First-principles data

At the ωB97M-V//ωB97X-D3(BJ) level, the gas-phase dissociative electron attachment e⁻ + V(NHMe)4 → V(NHMe)3⁻ + NHMe (remark: not checked against measurements) shows an E_th (thermochemical, 0 K) of 2.57 eV.